First-principles data

r²SCAN predicts that BiTaS4 (Cm) (remark: doubtful) has an average DOS within approximately ±0.2 eV of the Fermi level of 0.220 states/eV per atom.
GGA-PBE gives nickel disilicide (P-3m1) an average DOS within approximately ±0.2 eV of the Fermi level of 0.290 states/eV per atom and an average band velocity magnitude at EF of 9.620 10⁵ m/s.
GGA-PBEsol predicts that CoNi2Si6 (I4/mmm) has an average DOS within approximately ±0.2 eV of the Fermi level of 0.165 states/eV per atom.
vdW-DF2 predicts that WGeSi(100) surface (Cmmm) (film thickness 9.3 Å) has an average DOS within approximately ±0.2 eV of the Fermi level of 0.548 states/eV per atom.
GGA-PBEsol gives Ni2In3(10-10) surface (P-3m1) (film thickness 7.5 Å) an average DOS within approximately ±0.2 eV of the Fermi level of 0.495 states/eV per atom.
LDA gives the (001) surface of PdAuSn6Bi2 (P2) (17.6 Å film) (remark: doubtful) an average DOS within approximately ±0.2 eV of the Fermi level of 0.440 states/eV per atom.
r2SCAN+rVV10 gives an isolated sheet of TiTaS2Te2 (C2/m) (number of layers: 2) an average DOS within approximately ±0.2 eV of the Fermi level of 0.539 states/eV per atom.
GGA-PBE predicts that a (101) film of TiH2 (about 8 Å thick, with Cl for the outermost H) has an average DOS within approximately ±0.2 eV of the Fermi level of 0.424 states/eV per atom.
GGA-PBEsol predicts that RuTi (Pm-3m) has an average DOS within approximately ±0.2 eV of the Fermi level of 0.253 states/eV per atom and an average band velocity magnitude at EF of 7.514 10⁵ m/s.
r2SCAN+rVV10 predicts that Cu3Au-type Pt3Zn(111) surface (film thickness 8.9 Å) has an average DOS within approximately ±0.2 eV of the Fermi level of 0.897 states/eV per atom.
GGA-PBEsol gives Si2CGe(11-20) surface (R3m) (film thickness 5.1 Å) an average DOS within approximately ±0.2 eV of the Fermi level of 0.305 states/eV per atom.
GGA-PBE gives VNbCN(11-20) surface (P3m1) (film thickness 5.8 Å) an average DOS within approximately ±0.2 eV of the Fermi level of 0.776 states/eV per atom.
r²SCAN gives RhO2 (P42/mnm) an average DOS within approximately ±0.2 eV of the Fermi level of 0.599 states/eV per atom.
PW91 predicts that θ-tantalum nitride(11-20) surface (P-6m2) (film thickness 8.8 Å) has an average DOS within approximately ±0.2 eV of the Fermi level of 0.507 states/eV per atom.
r²SCAN predicts that omega-phase titanium(10-10) surface (film thickness 5.1 Å) has an average DOS within approximately ±0.2 eV of the Fermi level of 1.668 states/eV per atom.
GGA-PBE gives NiCuAl3 (P3m1) an average DOS within approximately ±0.2 eV of the Fermi level of 0.200 states/eV per atom.
GGA-PBE gives B11 TiCu(100) surface (film thickness 9.4 Å) an average DOS within approximately ±0.2 eV of the Fermi level of 0.883 states/eV per atom.
GGA-PBE gives a sheet of NbSe2 (P63/mmc) (4 layers) an average DOS within approximately ±0.2 eV of the Fermi level of 0.862 states/eV per atom.
GGA-PBE gives TiTaC2(110) surface (P4/mmm) (film thickness 11.0 Å) an average DOS within approximately ±0.2 eV of the Fermi level of 0.325 states/eV per atom.
GGA-PBEsol predicts that the (010) surface of Pt2GeSi (P21/m) (7.3 Å film) has an average DOS within approximately ±0.2 eV of the Fermi level of 0.385 states/eV per atom.
r²SCAN gives SrGaAl2As (P3m1) an average DOS within approximately ±0.2 eV of the Fermi level of 0.192 states/eV per atom.
GGA-PBE predicts that CrB-type nickel monoboride(100) surface (film thickness 7.2 Å) has an average DOS within approximately ±0.2 eV of the Fermi level of 0.326 states/eV per atom.
GGA-PBEsol predicts that a slab cut parallel to the (010) plane of titanium monosilicide (roughly 12 Å in thickness, outermost Ti sites occupied by Ta) has an average DOS within approximately ±0.2 eV of the Fermi level of 0.659 states/eV per atom.
GGA-PBEsol gives A15 tantalum an average DOS within approximately ±0.2 eV of the Fermi level of 0.989 states/eV per atom.
LDA gives MoCu2Al(110) surface (P4/mmm) (film thickness 7.9 Å) an average DOS within approximately ±0.2 eV of the Fermi level of 0.480 states/eV per atom.
r²SCAN gives the (110) surface of AuLiGa (F-43m) (10.6 Å film) an average DOS within approximately ±0.2 eV of the Fermi level of 0.415 states/eV per atom.
GGA-PBE gives CoNiSi4 (R-3m) an average DOS within approximately ±0.2 eV of the Fermi level of 0.175 states/eV per atom.
GGA-PBE predicts that full-Heusler MnNi2Sn has an average DOS within approximately ±0.2 eV of the Fermi level of 0.656 states/eV per atom, an average band velocity magnitude at EF of 4.433 10⁵ m/s, an electron spin polarization in an energy window around EF of -28.61 % and a max. atomic spin moment ms of 3.467 μB.
MS2 gives aluminum(001) surface (Fm-3m) (film thickness 4.0 Å) an average DOS within approximately ±0.2 eV of the Fermi level of 0.517 states/eV per atom.
GGA-PBEsol predicts that the (010) surface of HfTiSi2 (Pmc21) (15.3 Å film) has an average DOS within approximately ±0.2 eV of the Fermi level of 0.601 states/eV per atom.
WC predicts that a slab cut parallel to the (001) plane of nickel germanide (~9 Å thick) (remark: doubtful) has an average DOS within approximately ±0.2 eV of the Fermi level of 0.507 states/eV per atom.
PW91 gives a slab cut parallel to the (0001) plane of Al3Ni2 (roughly 10 Å in thickness, outermost Al sites occupied by In) an average DOS within approximately ±0.2 eV of the Fermi level of 0.355 states/eV per atom.